Simulation summary

Ti2MoRu9 (P-3m1) by PET-MAD-S 1.6 (machine-learned potential) -> bulk modulus 236 GPa
KScTeSe (P1) by HSE -> bulk modulus 36 GPa
In2AlGaS4 (P1) by PET-OMAD-S (machine-learned potential) -> bulk modulus 32 GPa
Cs2TeBr4I2 (I4/mmm) by HISS -> bulk modulus 9 GPa